| compound | system | method | intrinsic atomic orbital (IAO) charge of the Fe atom [e] | intrinsic atomic orbital charge on the L-histidinate ligand [e] | mean IAO partial charge on the H₂O ligands [e] | q_IAO(OH ligand) [e] | intrinsic atomic orbital (IAO) charge of the most positive hydrogen [e] | unpaired spin population on the Fe atom |
|---|---|---|---|---|---|---|---|---|
| dication [Fe(C6H9N3O2)(OH)(H2O)3]²⁺ in water | octahedral, sextet, ligand bound by 1 carboxyl O and 1 ring N, protonated at amine N and ring N; ligand, in any protonation state: L-histidinate | ωB97M-V/SMD//B3LYP-D4 with no outer waters | 1.88 | 0.40 | 0.10 | -0.58 | 0.444 | 4.30 |